PBE0-D3(BJ)//ωB97X-D3(BJ) run on the gas-phase dissociative electron attachment e⁻ + PMe2(NHtBu) → PMe2⁻ + NHtBu (remark: not checked against measurements) finished: minimum energy thermochemically required for the reaction at 0 K = 2.62 eV
B2GP-PLYP-D3(BJ)//ωB97X-D3(BJ) run on the gas-phase dissociative electron attachment e⁻ + C2F5I → CF3CFI + F⁻, parent molecule: pentafluoroiodoethane (remark: not checked against measurements) finished: minimum energy thermochemically required for the reaction at 0 K = 1.40 eV
B2GP-PLYP-D3(BJ)//ωB97X-D3(BJ) run on the gas-phase dissociative electron attachment e⁻ + YMe2(OH) → YMe(OH) + CH3⁻ (remark: not checked against measurements) finished: minimum energy thermochemically required for the reaction at 0 K = 2.72 eV
PBE0-D3(BJ)//ωB97X-D3(BJ) run on the gas-phase dissociative electron attachment e⁻ + C2H5F → CH2FCH2⁻ (as loosely held pieces) + H, parent molecule: fluoroethane (remark: not checked against measurements) finished: minimum energy thermochemically required for the reaction at 0 K = 2.62 eV
PBE0-D3(BJ)//ωB97X-D3(BJ) run on gas-phase ion-pair formation e⁻ + ZnMe(NHMe) → Zn(NHMe)⁺ + CH3⁻ + e⁻ (remark: not checked against measurements; a ground state's spin is unsure) finished: minimum energy thermochemically required for the reaction at 0 K = 10.84 eV
r²SCAN-D4//ωB97X-D3(BJ) run on ZrCl⁻ + H dissociation channel of electron attachment to an isolated ZrHCl molecule (remark: not checked against measurements) finished: minimum energy thermochemically required for the reaction at 0 K = 2.07 eV
r²SCAN-D4//ωB97X-D3(BJ) run on dissociative ionization of gas-phase CHF2CN by electron impact to give CHFCN⁺ + F + 2e⁻, parent molecule: difluoroacetonitrile finished: minimum energy thermochemically required for the reaction at 0 K = 14.27 eV
PBE0-D3(BJ)//ωB97X-D3(BJ) run on dissociative electron ionisation of an isolated MoOClI molecule giving neutral MoClI, O⁺ and 2 outgoing electrons (remark: not checked against measurements) finished: minimum energy thermochemically required for the reaction at 0 K = 20.23 eV
r²SCAN-D4//ωB97X-D3(BJ) run on gas-phase dissociative electron attachment e⁻ + FeCpH(CO) → FeCpH⁻ + CO (remark: not checked against measurements) finished: minimum energy thermochemically required for the reaction at 0 K = 0.75 eV
B2GP-PLYP-D3(BJ)//ωB97X-D3(BJ) run on H⁻ + SiCl3⁺ ion-pair channel of gas-phase SiHCl3 under electron impact (remark: not checked against measurements) finished: minimum energy thermochemically required for the reaction at 0 K = 11.13 eV
PBE0-D3(BJ)//ωB97X-D3(BJ) run on dissociative ionization of gaseous W(CO)3 by electron impact to give W(CO)2 + CO⁺ + 2 e⁻ (remark: not checked against measurements) finished: minimum energy thermochemically required for the reaction at 0 K = 16.95 eV
B2GP-PLYP-D3(BJ)//ωB97X-D3(BJ) run on gas-phase dissociative ionization e⁻ + GaMe3(C2H4) → GaMe2(C2H4) + CH3⁺ + 2 e⁻ (remark: not checked against measurements) finished: minimum energy thermochemically required for the reaction at 0 K = 12.47 eV
B2GP-PLYP-D3(BJ)//ωB97X-D3(BJ) run on the gas-phase ion-pair formation e⁻ + SiH(NMe2)3 → Si(NMe2)3⁺ + H⁻ + e⁻ (remark: not checked against measurements) finished: minimum energy thermochemically required for the reaction at 0 K = 8.21 eV
r²SCAN-D4//ωB97X-D3(BJ) run on gas-phase dissociative ionization e⁻ + Si(vinyl)Cl2 → SiCl2⁺ + C2H3 + 2 e⁻ (remark: not checked against measurements) finished: minimum energy thermochemically required for the reaction at 0 K = 11.80 eV
r²SCAN-D4//ωB97X-D3(BJ) run on gas-phase ion-pair formation e⁻ + InCl2(Me-amd) → InCl2⁻ + Me-amd⁺ (rearranged) + e⁻, Me-amd: N,N'-dimethylacetamidinato (remark: not checked against measurements) finished: minimum energy thermochemically required for the reaction at 0 K = 8.32 eV
ωB97M-V//ωB97X-D3(BJ) run on gas-phase dissociative ionization e⁻ + Rh(EtCp)(cod) → Rh(EtCp) + cod⁺ + 2 e⁻, cod: 1,5-cyclooctadiene (remark: not checked against measurements) finished: minimum energy thermochemically required for the reaction at 0 K = 12.01 eV
PBE0-D3(BJ)//ωB97X-D3(BJ) run on dissociative ionization of gas-phase SnCl(NH2) by electron impact to give Sn(NH2)⁺ + Cl + 2e⁻ (remark: not checked against measurements) finished: minimum energy thermochemically required for the reaction at 0 K = 10.72 eV
B2GP-PLYP-D3(BJ)//ωB97X-D3(BJ) run on gas-phase ion-pair formation e⁻ + Ru(C6H6)(cod) → Ru(C6H6)⁻ + cod⁺ + e⁻, cod: 1,5-cyclooctadiene (remark: not checked against measurements) finished: minimum energy thermochemically required for the reaction at 0 K = 12.21 eV
PBE0-D3(BJ)//ωB97X-D3(BJ) run on gas-phase dissociative electron attachment e⁻ + SiI(NMe2)2 → SiI(NMe2) + NMe2⁻ (remark: not checked against measurements) finished: minimum energy thermochemically required for the reaction at 0 K = 1.66 eV
ωB97M-V//ωB97X-D3(BJ) run on I⁻ + AsOI⁺ ion-pair channel of gas-phase AsOI2 under electron impact (remark: not checked against measurements) finished: minimum energy thermochemically required for the reaction at 0 K = 6.82 eV
PBE0-D3(BJ)//ωB97X-D3(BJ) run on the gas-phase dissociative electron attachment e⁻ + H2O2 → OH⁻ + OH, parent molecule: hydrogen peroxide (remark: not checked against measurements) finished: minimum energy thermochemically required for the reaction at 0 K = 0.41 eV
B2GP-PLYP-D3(BJ)//ωB97X-D3(BJ) run on Zn atom loss on electron ionization of gas-phase Zn(O2CH) (giving rearranged O2CH⁺ + 2e⁻) (remark: not checked against measurements) finished: minimum energy thermochemically required for the reaction at 0 K = 9.66 eV
ωB97M-V//ωB97X-D3(BJ) run on e + GeCl4(pyridine) → GeCl4⁻ + pyridine (dissociative attachment, gas phase), py: pyridine (remark: not checked against measurements) finished: minimum energy thermochemically required for the reaction at 0 K = -1.77 eV
PBE0-D3(BJ)//ωB97X-D3(BJ) run on gas-phase DEA pathway from SiCl(OH) to the fragment anion OH⁻ and its neutral counterpart SiCl (remark: not checked against measurements) finished: minimum energy thermochemically required for the reaction at 0 K = 3.55 eV